Computed values

formula, space group, system, functional, mean electron effective mass [electron masses]
monoclinic Al4PAsSb2, Cm, +1% (100) biaxial strain, DFT (PBEsol), 0.12